DFT results

Ir substituting for C (Ir(C)) in 4H-carborundum (4H polytype, quasi-cubic (k) C site, charge +1, no free-carrier scattering, 1e20 defects/cm³, averaged over directions) was studied in r2SCAN + T-matrix and Boltzmann transport (remark: this method missed its lab check on dopants that give free carriers; the defect's scattering is probably a little low), where its lattice thermal conductivity at 300 K with defect scattering from force-constant changes only equals 249 W/mK.